Simulation summary

Task: estimate the GGA-PBEsol result for K2SnF6 [P-3].
Answer: electron effective mass 0.71 m_e

Task: estimate the GGA-PBEsol result for B2 HfRu [#221] ((110) plane strained biaxially by -3%).
Answer: density of states within about 0.2 eV of the Fermi level 0.233 states/eV per atom, energy relative to the unstrained cell 36.73 meV/atom and mean in-plane stress, positive in tension -12.59 GPa